Q: What does HISS give for a Si dangling bond with two Ge back bonds and one O back bond near the interface between a HfO2/SiO2 stack and Si0.75Ge0.25(001) strained to the Si lattice constant (0.4 Å into the Si0.75Ge0.25 from interface 4, the lower (001) face of Si0.75Ge0.25 against SiO2, total charge +1, reaction: Si-H + H on an anion → bare Si + H2) (remark: one path at one site in one model; the reactants have a lower arrangement; the same calculation in HSE06 missed its lab check)?
A: The ΔE of the initial state vs. lone neutral DB, free H2 and one hole at E_VBM(Si0.75Ge0.25) is -0.58 eV.

Task: estimate the r2SCAN result for a Si dangling bond (backed by three Si, a centre of the Pb family) near the interface of SiO2 layer on Si0.75Ge0.25(110) strained to match silicon in-plane (0.7 Å into the Si0.75Ge0.25 from interface 2, total charge +1, reaction: Si-H + H on an anion → bare Si + H2) (remark: one path at one site in one model; the H2 is bound to the site; the same calculation in HSE06 missed its lab check).
Answer: ΔE of the initial state vs. lone neutral DB, free H2 and one hole at E_VBM(Si0.75Ge0.25) -0.02 eV, ΔE of the transition state vs. lone neutral DB, free H2 and one hole at E_VBM(Si0.75Ge0.25) 0.44 eV and product-state energy referenced to the neutral dangling bond alone, gaseous H2 and a hole at the valence band edge of Si0.75Ge0.25 0.31 eV